{"formula": "ordered Hf0.5Zr0.5O2", "sg": "Pc", "case": "vacancy on the Zr sublattice (V_Zr), net spin 0 μB at charge 0 and 1 μB at charge -1", "xc": "HISS", "remark": "the same atoms are lower as another defect; this method missed its lab check", "acceptor ionization energy (0/1−) [eV]": 2.06, "(0/1−) charge transition level below the CBM [eV]": 4.43}
{"formula": "L12 MgAg3", "sg": "Pm-3m", "case": "(110) top surface, current along [001], single crystal with fully diffuse surfaces", "xc": "r2SCAN + a Boltzmann size-effect model", "remark": "not checked against measurements; its bulk resistivity comes from a calculation that missed its lab check", "resistivity at 295 K for a film thickness of 5 nm [μΩ-cm]": 11.8, "resistivity at 295 K for a film thickness of 10 nm [μΩ-cm]": 7.62, "resistivity at 295 K for a film thickness of 20 nm [μΩ-cm]": 5.31}
{"formula": "CH2OH* dissociation to CHOH* + H* at the (111) surface of copper", "xc": "rev-vdW-DF2", "remark": "not checked against measurements", "reaction energy at infinite separation of the adsorbed species [eV]": 0.42}
{"formula": "gaseous Cr(OH)2", "case": "name: dihydroxochromium", "xc": "ωB97M-V//ωB97X-D3(BJ)", "chromium 3d content of the orbital vacated by vertical electron removal [%]": 53, "chromium 4s content of the orbital vacated by vertical electron removal [%]": 22, "oxygen 2p content of the orbital vacated by vertical electron removal [%]": 20, "weight of the vertical-ionisation hole orbital outside the span of the occupied free-atom shells [%]": 5, "hole-orbital RMS radius (vertical ionisation) [Å]": 1.4}
{"formula": "zb-AlN:Sc with Sc on 8.33% of cation sites", "case": "stress-free, one quasi-random Al44Sc4N48 cell", "xc": "LDA", "a-axis lattice parameter [Å]": 4.381}
{"formula": "CCO(ads) on Co(0001)", "xc": "rev-vdW-DF2", "q_Bader(ads) [e]": -0.59, "ΔΦ upon adsorption (1 adsorbate per 0.85 nm²) [eV]": 0.22, "highest harmonic vibrational frequency of the adsorbate [cm-1]": 2071}
{"formula": "solid Al(PEt3)Cl3", "case": "molecular crystal, space group P21/c, 4 formula units per primitive cell, hypothetical packing copied from the Ga analogue", "xc": "PBE0-D4//rev-vdW-DF2", "remark": "the same calculation in rev-vdW-DF2 missed its lab check on differences between like compounds", "static sublimation energy without vibrational contributions [kJ/mol]": 105.8, "enthalpy of sublimation at 298 K, estimated as the static sublimation energy minus 2RT [kJ/mol]": 100.8, "D4 vdW part of the vibrationless sublimation energy [kJ/mol]": 85.6}
{"formula": "clean W(110) surface", "case": "surface W atom (bonded to 10 W, and to Ta of the adsorbate; level with the adsorbate-free surface's top heavy atom) beside reacted TaCl5 (split into Cl4Ta (on W) and Cl (on W)), coverage 0.88 per nm²", "xc": "r2SCAN on r2SCAN+rVV10 geometries", "remark": "other products may be lower", "Bader effective charge of tungsten in the ground state [e]": -0.08, "q_Bader(W) with the core hole (hole charge included) [e]": -0.72}